First-principles data

WC predicts that Ag3 Nb1 S4 (space group I-43m) has a calculated energy gap of 0.8 eV.
HSE predicts that Pb1 S3 Ti1 (space group P4mm) has a calculated energy gap of 1.2 eV.
evGW@r2SCAN predicts that Cs1 Sc1 Se2 (space group C2/c) has a calculated energy gap of 5.0 eV.
HSE predicts that CsZnSb (space group P-6m2) has a calculated energy gap of 1.0 eV.
Experiment gives AlAs (F-43m) a band gap of 2.17 eV (298 K). HSE gives WZ AlAs a calculated energy gap of 2.4 eV.
PBEsol+DMFT predicts that Cu1 Rh2 Zr1 (space group Fm-3m) has a calculated energy gap of 0.0 eV.
r2SCAN+SOC predicts that Br1 Cl1 I1 La1 (space group Pm) has a calculated energy gap of 2.7 eV.
PBE0 predicts that ordered LiBa0.5Ca0.5Sb (space group P-3m1) has a calculated energy gap of 1.5 eV.
HSE gives ordered Mg0.5Zn0.5PbTe2 (space group R3m) (lattice parameters set to MgHg2ZnTe4 values) a calculated energy gap of 0.9 eV.
GGA-PBEsol predicts that Co1 Ge2 Pt1 Si2 (space group R-3m) has a calculated energy gap of 0.0 eV.
r2SCAN+SOC predicts that Nb1 Ti1 Zn1 (space group Imm2) (lattice parameters set to TiNbAl values) has a calculated energy gap of 0.0 eV.
DFT-LDA gives C2 Si1 Ti1 (space group R3m) a calculated energy gap of 1.0 eV.
HSE gives Au1 Ca3 Sn2 (space group P4/mmm) a calculated energy gap of 0.0 eV.
LC-ωPBE gives Ba1 C1 N2 (space group R-3m) (+1% biaxial strain parallel to (0001)) a calculated energy gap of 9.1 eV.
GGA-PBEsol predicts that Ta2WO8 (space group Cm) (+0.75% biaxial strain in the (001) plane) (remark: doubtful) has a calculated energy gap of 1.4 eV.
HSE predicts that beta-Al2TiO5 (space group Cmcm) (-2.4% uniaxial strain along [010]) has a calculated energy gap of 4.7 eV.